Simulation summary

At the r2SCAN+rVV10 level, tetragonal Zr3GeO8 (101) with an α-SnWO4 (100) overlayer shows a work per unit area to separate the interface into two free surfaces of 1.25 J/m^2, a smallest cross-interface atomic separation of 2.07 Å and an interface dipole Δ of 1.09 eV. At the r2SCAN with HSE06 band edges level, the V2B3/β-Ga2O3 (010) metal-semiconductor junction (remark: this method failed its lab check) shows a φ_Bn of 0.43 eV and a φ_Bp of 3.75 eV. According to r2SCAN+rVV10, antifluorite Ir2P (100) with a cubic ScAl3 (100) overlayer has a work per unit area to separate the interface into two free surfaces of 6.62 J/m^2, a smallest cross-interface atomic separation of 2.45 Å and a work function difference (ScAl3 minus Ir2P) of -0.91 eV. According to r2SCAN+rVV10 with HSE06 band edges, monoclinic SrBi2O4 (100) covered by cubic BN (110) has a valence band discontinuity ΔE_v (positive if higher in BN) of -0.20 eV and a conduction band discontinuity ΔE_c (positive if higher in BN) of 2.06 eV. According to r2SCAN+rVV10, cubic CsHgF3 (100) with a fcc Pb (100) overlayer (remark: this method failed a lab check: work of separation) has a work per unit area to separate the interface into two free surfaces of 1.63 J/m^2. At the r2SCAN+rVV10 level, Pca21 ZrO2(100) on Cmcm MgTi2O5(110) shows a work per unit area to separate the interface into two free surfaces of 1.48 J/m^2, a smallest cross-interface atomic separation of 1.90 Å and an interface dipole Δ of 0.87 eV. According to HSE, tetragonal ZnSnP2 (101) covered by tetragonal CdSnP2 (101), lattice match 3 (remark: not checked against measurements) has a valence band discontinuity ΔE_v (positive if higher in CdSnP2) of -0.02 eV and a conduction band discontinuity ΔE_c (positive if higher in CdSnP2) of -0.53 eV. According to r2SCAN with HSE06 band edges, the PdCoO2/Si (100) metal-semiconductor junction (remark: this method failed its lab check) has a φ_Bn of 0.36 eV and a φ_Bp of 0.76 eV. At the r2SCAN+rVV10 level, hexagonal TaB2 (0001) with a L10 MnPt (110) overlayer shows a work per unit area to separate the interface into two free surfaces of 5.01 J/m^2, a smallest cross-interface atomic separation of 2.66 Å and a work function difference (MnPt minus TaB2) of -0.35 eV. At the r2SCAN+rVV10 level, the Sb (0001)/N-terminated Ta2N (−12−11) interface shows a reversible work per unit area to separate the interface into two free surfaces of 1.18 J/m^2, a contact angle (CA) of 0 ° and an interfacial spacing d of 1.69 Å. According to r2SCAN with HSE06 band edges, the ZrGe2/ZnTe (001) metal-semiconductor junction (remark: this method failed a lab check: a barrier's change between two contacts on one III–V crystal; this method failed a lab check: a barrier's change between two nitrides or other such compounds on Si or Ge) has a φ_Bn of 0.98 eV and a φ_Bp of 0.98 eV. According to r2SCAN+rVV10, rhombohedral GaBO3 (10-11) with a cubic ScPt (110) overlayer has a smallest cross-interface atomic separation of 2.05 Å and an interface dipole Δ of 0.24 eV. At the HSE06 + SOC level, the SiGe (37.5% Ge)/Si heterojunction, strained to Si0.25Ge0.75 (001) shows a conduction band discontinuity ΔE_c (positive if higher in Si) of -0.316 eV, a valence band discontinuity ΔE_v (positive if higher in Si0.625Ge0.375) of 0.178 eV, a calculated bandgap of Si0.625Ge0.375 of 0.765 eV and a calculated bandgap of Si of 0.627 eV. At the r2SCAN+rVV10 level, hexagonal C (0001) with a cubic Ir (111) overlayer shows a work per unit area to separate the interface into two free surfaces of 0.56 J/m^2, a smallest cross-interface atomic separation of 3.41 Å and a work function difference (Ir minus C) of 1.27 eV. According to r2SCAN+rVV10, the Cu3Au (111)/YOF (0001) interface has an interfacial spacing d of 2.71 Å. At the r2SCAN+rVV10 level, cubic SnTe (100) with a hexagonal Tc (10-10) overlayer shows a smallest cross-interface atomic separation of 2.67 Å and an interface dipole Δ of 0.30 eV.